We ran r2SCAN meta-GGA on V2CrMo3Mn6 (space group I4mm, no. 107) (at 4.5 GPa) and found that its average volume per atom is 12.1 Å3/atom.